First-principles data

LaMg4Cu2 [Cmmm] was studied in r2SCAN meta-GGA, where its wavelength (dip in reflectance) equals 460 nm and its reflectance (dip in reflectance) equals 55 %.
La2Pd2SiP [P-6m2] was studied in r2SCAN meta-GGA, where its wavelength (dip in reflectance) equals 540 nm and its reflectance (dip in reflectance) equals 32 %.
Within r2SCAN meta-GGA, Mg5In4Al [P4/mmm] is found to have a wavelength (dip in reflectance) of 660 nm and a reflectance (dip in reflectance) of 67 %.
Within r2SCAN meta-GGA, Sc2PdGe [Fm-3m] is found to have a wavelength (dip in reflectance) of 470 nm and a reflectance (dip in reflectance) of 34 %.
Within r2SCAN meta-GGA, V3Mo2Fe [P4/mmm] is found to have a wavelength (dip in reflectance) of 410 nm and a reflectance (dip in reflectance) of 54 %.
Within r2SCAN meta-GGA, Heusler Cu2TiIn is found to have a wavelength (dip in reflectance) of 520 nm and a reflectance (dip in reflectance) of 34 %.
Within r2SCAN meta-GGA, MgAgZn3 [P2_1/m] is found to have a wavelength (dip in reflectance) of 600 nm and a reflectance (dip in reflectance) of 71 %.
Cu2Au4ZnIn [R-3m] was studied in r2SCAN meta-GGA, where its wavelength (dip in reflectance) equals 510 nm and its reflectance (dip in reflectance) equals 49 %.
Within r²SCAN+rVV10, BaPtCuBi2 [P2_1/m] is found to have a wavelength (dip in reflectance) of 650 nm and a reflectance (dip in reflectance) of 41 %.
SrRhPt2Ga4 [R-3m] was studied in r2SCAN meta-GGA, where its wavelength (dip in reflectance) equals 410 nm and its reflectance (dip in reflectance) equals 33 %.
Within r2SCAN meta-GGA, Ti2VRh [P4/mmm] is found to have a wavelength (dip in reflectance) of 450 nm and a reflectance (dip in reflectance) of 46 %.
LaIn2 [P6/mmm] was studied in r2SCAN meta-GGA, where its wavelength (dip in reflectance) equals 400 nm and its reflectance (dip in reflectance) equals 46 %.